DFT results

SrRhPdGe$_{2}$ [P4/nmm, #129]; r2SCAN; Bader partial charge averaged over Sr sites 1.41 e; Bader partial charge averaged over Rh sites -0.61 e; Bader partial charge averaged over Pd sites -0.82 e; Bader partial charge averaged over Ge sites 0.01 e
PdPt$_{2}$Zn [Cmmm, #65]; r2SCAN; Bader partial charge averaged over Pd sites 0.06 e; Bader partial charge averaged over Pt sites -0.38 e; Bader partial charge averaged over Zn sites 0.71 e
Tl$_{2}$SeBr$_{6}$ [I4/m, #87]; r2SCAN+rVV10; Bader partial charge averaged over Tl sites 0.74 e; Bader partial charge averaged over Se sites 0.86 e; Bader partial charge averaged over Br sites -0.39 e
CuZn$_{5}$ [Cm, #8]; r2SCAN; Bader partial charge averaged over Cu sites -0.17 e; Bader partial charge averaged over Zn sites 0.03 e